Formula  Space group  Method  Result
YZr2Zn3  P4/mmm, no. 123  r2SCAN  states at the Fermi level 0.58 per eV per atom
Fr5Br4F  I4, no. 79  r2SCAN+rVV10  energy above hull 77 meV/atom; density 5.34 g/cm³; formation energy with spin-orbit coupling -2.084 eV/atom
Cs5TaS4Br2  Amm2, no. 38  r2SCAN+rVV10  electron effective mass 1.70 electron masses
C20H28Br2N8  P-1, no. 2  r2SCAN+rVV10  electrons per atom (filled shells, Br 4p) 5.1; band centre from the valence band top (filled shells, Br 4p) -1.92 eV
Mo2MnGaN  P4/mmm, no. 123  r2SCAN  log moment slope with log volume 2.04; hydrostatic bulk modulus 206 GPa
CaCr3(P2O7)2  P2_1/c, no. 14  r2SCAN+U  electron effective mass 21.00 electron masses
Sc2Pd5Ag  Pbam, no. 55  r2SCAN  unscreened plasma energy of free electrons 4.13 eV; lowest plasmon 9.36 eV; sunlight absorbed by an opaque piece 45 %; daylight through a 10 nm film 10 %; width of hyperbolic range 0.00 eV; mean interband ε2 from 800 to 2500 nm 6.8
Hf3TaNi2  Fmm2, no. 42  r2SCAN  mean Bader basin volume (Hf) 16.1 Å³; mean Bader basin volume (Ta) 21.2 Å³; mean Bader basin volume (Ni) 16.3 Å³
ZnInGeAs3  Cm, no. 8  r2SCAN+rVV10  bulk modulus 67 GPa
ZrTiFe4  F-43m  r2SCAN + SOC  spin magnetisation 0.95 T
Ca3Ag2Sn4  C2/m  r2SCAN  elastic constant (C44) 23.4 GPa; elastic constant (C55) 15.4 GPa; elastic constant (C66) 39.8 GPa; elastic constant (C15) 0.8 GPa; elastic constant (C25) 3.1 GPa; elastic constant (C35) -5.1 GPa
Na3HoSi2O7  P63/m  r2SCAN  mean Bader basin volume (Na) 9.2 Å³; mean Bader basin volume (Ho) 13.3 Å³; mean Bader basin volume (Si) 2.8 Å³; mean Bader basin volume (O) 17.9 Å³